Computed values

BaLaCuSeS2 [Cmcm]
functional: HSE
high-frequency dielectric constant: 5.64
real part of the refractive index: 2.37
Δn: 0.178
normal-incidence reflectance below the band gap: 0.166
high-frequency polarizability α_∞: 22.8 Å³ per formula unit

copper vanadium fluoride (CuV2F12) [P-1]
functional: HSE
high-frequency dielectric constant: 2.66
real part of the refractive index: 1.63
Δn: 0.036
normal-incidence reflectance below the band gap: 0.057
high-frequency polarizability α_∞: 15.2 Å³ per formula unit

CuNbO3F [P-1]
functional: r2SCAN and HSE06
high-frequency dielectric constant: 3.93
vibrational part of the static dielectric constant: 8.31
real part of the refractive index: 1.98
Δn: 0.211
normal-incidence reflectance below the band gap: 0.108
high-frequency polarizability α_∞: 8.84 Å³ per formula unit

calcium tin fluoride (CaSnF6) [Fm-3m]
functional: r²SCAN
remark: has imaginary modes
high-frequency dielectric constant: 1.84
vibrational part of the static dielectric constant: 2.61
real part of the refractive index: 1.36
Δn: 0.000
normal-incidence reflectance below the band gap: 0.023
high-frequency polarizability α_∞: 7.79 Å³ per formula unit

mercury cadmium telluride (HgCd3Te4) [I-42m]
functional: r2SCAN and r2SCAN+rVV10
high-frequency dielectric constant: 8.69
vibrational part of the static dielectric constant: 4.23
real part of the refractive index: 2.95
Δn: 0.003
normal-incidence reflectance below the band gap: 0.244
high-frequency polarizability α_∞: 47.6 Å³ per formula unit

calcium yttrium aluminum oxide (CaYAlO4) [I4mm]
functional: r²SCAN
high-frequency dielectric constant: 3.82
vibrational part of the static dielectric constant: 19.9
real part of the refractive index: 1.95
Δn: 0.032
normal-incidence reflectance below the band gap: 0.104
high-frequency polarizability α_∞: 9.03 Å³ per formula unit
lab value: CaYAlO4 (I4/mmm): refractive index = 1.929 (at 589 nm, greatest principal value)

potassium lithium uranium oxide (K2Li4UO6) [P-3m1]
functional: HSE
high-frequency dielectric constant: 2.95
real part of the refractive index: 1.72
Δn: 0.021
normal-incidence reflectance below the band gap: 0.070
high-frequency polarizability α_∞: 16.6 Å³ per formula unit

barium tantalum fluoride (BaTa2F12) [P1]
functional: r²SCAN
high-frequency dielectric constant: 2.12
vibrational part of the static dielectric constant: 3.99
real part of the refractive index: 1.46
Δn: 0.020
normal-incidence reflectance below the band gap: 0.035
high-frequency polarizability α_∞: 16.2 Å³ per formula unit

ZnIn3AsSe4 [P1]
functional: HSE
high-frequency dielectric constant: 7.19
real part of the refractive index: 2.68
Δn: 0.026
normal-incidence reflectance below the band gap: 0.209
high-frequency polarizability α_∞: 39.5 Å³ per formula unit

α-HfF4
functional: r²SCAN
high-frequency dielectric constant: 2.61
vibrational part of the static dielectric constant: 6.97
real part of the refractive index: 1.62
Δn: 0.001
normal-incidence reflectance below the band gap: 0.055
high-frequency polarizability α_∞: 4.95 Å³ per formula unit
lab value: HfF4 (C2/c): size of the birefringence = 0.04 (at 589 nm)

CuBr-IV [P4/nmm]
functional: HSE
high-frequency dielectric constant: 4.28
real part of the refractive index: 2.07
Δn: 0.101
normal-incidence reflectance below the band gap: 0.121
high-frequency polarizability α_∞: 5.32 Å³ per formula unit
lab value: CuBr (F-43m): electronic permittivity = 4.062, refractive index = 2.12 (printed as n_e)

samarium manganese titanium oxide (Sm2MnTiO6) [P21/c]
functional: HSE
high-frequency dielectric constant: 4.71
real part of the refractive index: 2.17
Δn: 0.051
normal-incidence reflectance below the band gap: 0.136
high-frequency polarizability α_∞: 16.1 Å³ per formula unit